Computed values

Mo2Nb (P-3m1, no. 164), (10-10) surface, 10.5 Å film; WC; calculated band-gap energy 0.00 eV